{"formula": "ordered Mg0.4Cd0.6Se", "sg": "I-4m2, tetragonal", "case": "at 300 K", "xc": "r2SCAN+rVV10", "lattice thermal conductivity [W/(m·K)]": 4.7, "κ_lat without phonon-isotope scattering [W/(m·K)]": 4.8, "lattice thermal conductivity at a grain size of 100 nm [W/(m·K)]": 2.6, "lattice thermal diffusivity (D_lat) [mm²/s]": 3.3, "isochoric heat capacity Cv [MJ/(m³ K)]": 1.43, "Cv-weighted anharmonic phonon linewidth as % of frequency": 1.5}
{"formula": "BiZnCa2Sb", "sg": "Cmc21, orthorhombic", "case": "at 300 K", "xc": "r2SCAN+rVV10", "lattice thermal conductivity [W/(m·K)]": 1.2, "κ_lat without phonon-isotope scattering [W/(m·K)]": 1.2, "lattice thermal conductivity at a grain size of 100 nm [W/(m·K)]": 0.89, "lattice thermal diffusivity (D_lat) [mm²/s]": 0.85, "isochoric heat capacity Cv [MJ/(m³ K)]": 1.41, "Cv-weighted anharmonic phonon linewidth as % of frequency": 3.4}
{"formula": "Sc3C4", "sg": "P4/mnc", "case": "at 600 K", "xc": "r2SCAN", "remark": "metallic, and in good metals electrons carry most of the heat; the lattice part leaves out scattering by electrons, so may be too high", "lattice thermal conductivity [W/(m·K)]": 3.9, "κ_lat without phonon-isotope scattering [W/(m·K)]": 3.9, "lattice thermal conductivity at a grain size of 100 nm [W/(m·K)]": 3.1, "lattice thermal diffusivity (D_lat) [mm²/s]": 1.3, "isochoric heat capacity Cv [MJ/(m³ K)]": 3.05, "Cv-weighted anharmonic phonon linewidth as % of frequency": 2.8}
{"formula": "Fe2SrO4", "sg": "P21/m, monoclinic", "case": "at 600 K", "xc": "r2SCAN+U", "lattice thermal conductivity [W/(m·K)]": 3.7, "κ_lat without phonon-isotope scattering [W/(m·K)]": 3.7, "lattice thermal conductivity at a grain size of 100 nm [W/(m·K)]": 2.9, "lattice thermal diffusivity (D_lat) [mm²/s]": 1.2, "isochoric heat capacity Cv [MJ/(m³ K)]": 3.12, "Cv-weighted anharmonic phonon linewidth as % of frequency": 5.4}
{"formula": "Ba5Sb3F", "sg": "I4/mcm, tetragonal", "case": "at 300 K", "xc": "r2SCAN+rVV10", "lattice thermal conductivity [W/(m·K)]": 0.49, "κ_lat without phonon-isotope scattering [W/(m·K)]": 0.49, "lattice thermal conductivity at a grain size of 100 nm [W/(m·K)]": 0.44, "lattice thermal diffusivity (D_lat) [mm²/s]": 0.46, "isochoric heat capacity Cv [MJ/(m³ K)]": 1.07, "Cv-weighted anharmonic phonon linewidth as % of frequency": 4.7}
{"formula": "In2TeSe4", "sg": "I4/m, tetragonal", "case": "at 600 K", "xc": "r2SCAN+rVV10", "lattice thermal conductivity κL in the a direction [W/(m·K)]": 1.4, "LTC along the b-axis [W/(m·K)]": 1.4, "lattice thermal conductivity κl in the c direction [W/(m·K)]": 1.9}
{"formula": "PtVO4", "sg": "I41md", "case": "at 600 K", "xc": "r2SCAN", "lattice thermal conductivity [W/(m·K)]": 9.9, "κ_lat without phonon-isotope scattering [W/(m·K)]": 9.9, "lattice thermal conductivity at a grain size of 100 nm [W/(m·K)]": 6.5, "lattice thermal diffusivity (D_lat) [mm²/s]": 2.7, "isochoric heat capacity Cv [MJ/(m³ K)]": 3.64, "Cv-weighted anharmonic phonon linewidth as % of frequency": 2.5}
{"formula": "Ga2MgTe4", "sg": "P-42m, tetragonal", "case": "at 300 K", "xc": "r2SCAN+rVV10", "lattice thermal conductivity κL in the a direction [W/(m·K)]": 6.8, "LTC along the b-axis [W/(m·K)]": 6.8, "lattice thermal conductivity κl in the c direction [W/(m·K)]": 3.4}